formula; case; functional; remark; energy change on moving the solute from a substitutional site in bulk Cu to the segregation site [eV]
solute Ru atom at the [1-10] symmetric tilt CSL boundary Σ19(331) in FCC Cu; substitutional at the most open Cu site, one solute per 1.11 nm²; DFT (r2SCAN); this method missed its lab check; 0.07